Simulation summary

We ran LDA on a neutral Sn interstitial in Sn3Ge2Se10 (P-1) (30-atom cell, from the pure elements) (remark: doubtful: it includes the strain energy of another functional's geometry) and found that its E$_{f}$ is -1.02 eV. When a neutral Bi vacancy (site 1 of 2) in SrBi2SnO6 (R3) (30-atom cell, from the pure elements) is calculated with PBEsol (remark: doubtful: two programs disagree under PBEsol), the E$_{f}$ is 4.80 eV. When a neutral missing Pt atom (VPt) (site 3 of 4) in Pt$_{4}$SSe$_{6}$Te (Cm, no. 8) (24-atom supercell, referenced to the pure elements) is calculated with r2SCAN (remark: doubtful: it includes the strain energy of another functional's geometry), the E$_{f}$ is 3.33 eV. We ran r2SCAN on a neutral Te-on-Se antisite (site 1 of 4) in Cd6SSe4Te (Cm) (36-atom cell, from the pure elements) and found that its E$_{f}$ is 0.54 eV. We ran optB88-vdW on a neutral missing Sb atom (VSb) (site 3 of 4) in Al$_{3}$In$_{3}$P$_{2}$Sb$_{4}$ (P1, no. 1) (24-atom supercell, referenced to the pure elements) (remark: doubtful: it includes the strain energy of another functional's geometry) and found that its E$_{f}$ is 1.37 eV. We ran optPBE-vdW on a neutral missing Hf atom (VHf) (next to 6 N) in BHf$_{4}$N$_{3}$ (Pm$\bar{3}$m, no. 221) (32-atom supercell, referenced to the pure elements) and found that its E$_{f}$ is 2.56 eV. We ran PBEsol on a neutral missing Te atom (VTe) (site 6 of 7) in ordered ZnS$_{0.125}$Te$_{0.875}$ (R3m, no. 160) (48-atom supercell, referenced to the pure elements) (remark: doubtful: the cells may differ in a second way, such as a distortion that only some of them made, so their differences needn't come from the stated change) and found that its E$_{f}$ is 2.99 eV. We ran HSE06 on a neutral Mg interstitial in MgNiSi (P4/nmm) (48-atom cell, from the pure elements) (remark: doubtful: it includes the strain energy of another functional's geometry) and found that its E$_{f}$ is 0.83 eV. We ran HSE06 on a neutral missing Na atom (VNa) (14-fold site) in CuNa$_{5}$O$_{2}$Te (P4/mmm, no. 123) (36-atom supercell, referenced to the pure elements) (remark: doubtful: it includes the strain energy of another functional's geometry) and found that its E$_{f}$ is 3.08 eV. We ran HSE06 on a neutral missing O atom (VO) in pyrite-type CdO$_{2}$ (supercell size: 24 atoms, chemical potential limit: Cd-rich) (remark: doubtful: it includes the strain energy of another functional's geometry) and found that its E$_{f}$ is -0.27 eV. We ran SevenNet-0 (machine-learned potential) on a neutral native Cl interstitial (Cl$_{\mathrm{i}}$) in BiCl$_{5}$Cs$_{2}$ (I4mm, no. 107) (32-atom supercell, referenced to the pure elements) and found that its E$_{f}$ is -0.75 eV. When a neutral missing Sn atom (VSn) (next to 2 S and 4 Se) in ordered SnS$_{0.5}$Se$_{1.5}$ (Pmn2$_{1}$, no. 31) (24-atom supercell, referenced to the pure elements) is calculated with LDA (remark: doubtful: it includes the strain energy of another functional's geometry), the E$_{f}$ is 2.54 eV. When a neutral missing La atom (VLa) in CaLa$_{2}$Pt$_{2}$ (P4/mbm, no. 127) (30-atom supercell, referenced to the pure elements) is calculated with PBEsol, the E$_{f}$ is 2.71 eV. We ran LAK on a neutral missing Cl atom (VCl) in Cl$_{6}$CsLiTe (P312, no. 149) (27-atom supercell, referenced to the pure elements) (remark: doubtful: it includes the strain energy of another functional's geometry) and found that its E$_{f}$ is 1.91 eV. When a neutral La vacancy in Ca2La3Sn3 (P63/mcm) (32-atom cell, from the pure elements) is calculated with optPBE-vdW (remark: doubtful: it includes the strain energy of another functional's geometry), the E$_{f}$ is 2.44 eV. We ran r2SCAN+rVV10 on a neutral missing In atom (VIn) (site 3 of 4) in As$_{7}$Ga$_{3}$In$_{4}$ (P1, no. 1) (28-atom supercell, referenced to the pure elements) (remark: doubtful: it includes the strain energy of another functional's geometry) and found that its E$_{f}$ is 3.70 eV. When a neutral Y antisite on the Ga site (YGa) in Al$_{3}$CuGa$_{2}$Y$_{3}$ (P31m, no. 157) (27-atom supercell, referenced to the pure elements) is calculated with r2SCAN, the E$_{f}$ is 3.90 eV. We ran LDA on a neutral Cu interstitial (Cu$_{\mathrm{i}}$) in BiGaGe$_{3}$Te$_{6}$ (Cm, no. 8) (33-atom supercell, referenced to the pure elements) and found that its E$_{f}$ is 0.50 eV. We ran PBEsol on a neutral Co-on-Pu antisite in PuCo2Si2 (Fmmm) (30-atom cell, from the pure elements) and found that its E$_{f}$ is 3.42 eV. We ran r2SCAN+D4 on a neutral N antisite on the Al site (NAl) (site 2 of 3) in Al$_{6}$N$_{5}$P (P31m, no. 157) (36-atom supercell, referenced to the pure elements) (remark: doubtful: it includes the strain energy of another functional's geometry) and found that its E$_{f}$ is 10.23 eV. When a neutral missing Ca atom (VCa) in Ca$_{2}$Ge$_{4}$PdPt$_{3}$ (P$\bar{4}$m2, no. 115) (30-atom supercell, referenced to the pure elements) is calculated with PET-MAD-S 1.6 (machine-learned potential), the E$_{f}$ is 3.48 eV. When a neutral missing O atom (VO) (site 1 of 3) in BaNb$_{2}$O$_{8}$Sn (P$\bar{1}$, no. 2) (36-atom supercell, referenced to the pure elements) is calculated with r2SCAN+D3(BJ) (remark: doubtful: it includes the strain energy of another functional's geometry), the E$_{f}$ is 4.56 eV. When a neutral Ni antisite on the Ge site (NiGe) in GeInNi (F$\bar{4}$3m, no. 216) (24-atom supercell, referenced to the pure elements) is calculated with LDA (remark: doubtful: it includes the strain energy of another functional's geometry), the E$_{f}$ is 1.22 eV. We ran r2SCAN+D3(BJ) on a neutral Cu antisite on the Se site (CuSe) in Cu$_{3}$MoSe$_{4}$ (P$\bar{4}$3m, no. 215) (32-atom supercell, referenced to the pure elements) and found that its E$_{f}$ is 3.03 eV. We ran optB88-vdW on a neutral Ta vacancy (VTa) in ReTa2S5Se (Cm) (36-atom cell, from the pure elements) (remark: doubtful: it includes the strain energy of another functional's geometry) and found that its E$_{f}$ is 6.49 eV. When a neutral missing Al atom (VAl) in AlSc$_{2}$Si$_{2}$ (Immm, no. 71) (40-atom supercell, referenced to the pure elements) is calculated with optB88-vdW (remark: doubtful: it includes the strain energy of another functional's geometry), the E$_{f}$ is 1.54 eV. When a neutral In antisite on the Al site (InAl) in Al$_{3}$As$_{6}$GaIn$_{2}$ (P31m, no. 157) (36-atom supercell, referenced to the pure elements) is calculated with r2SCAN+rVV10 (remark: doubtful: it includes the strain energy of another functional's geometry), the E$_{f}$ is 0.44 eV. When a neutral native Hg interstitial (Hg$_{\mathrm{i}}$) in Br$_{6}$Ca$_{2}$Hg (C2/m, no. 12) (27-atom supercell, referenced to the pure elements) is calculated with r2SCAN+D3(BJ), the E$_{f}$ is 0.90 eV. We ran LDA on a neutral C interstitial (C$_{\mathrm{i}}$) in N$_{4}$YZr$_{3}$ (Pm$\bar{3}$m, no. 221) (32-atom supercell, referenced to the pure elements) (remark: doubtful: it includes the strain energy of another functional's geometry) and found that its E$_{f}$ is 3.69 eV. When a neutral Ta-on-Zn antisite in TaPd9Zn2 (P4/mmm) (48-atom cell, from the pure elements) is calculated with r2SCAN, the E$_{f}$ is -1.29 eV. We ran rVV10 on a neutral native Se interstitial (Se$_{\mathrm{i}}$) in HfSe$_{8}$TaTi$_{2}$ (Cm, no. 8) (36-atom supercell, referenced to the pure elements) and found that its E$_{f}$ is 2.15 eV. We ran SevenNet-0 (machine-learned potential) on a neutral Mn vacancy in Mn2Pd9Ag (P4/mmm) (48-atom cell, from the pure elements) and found that its E$_{f}$ is 1.86 eV.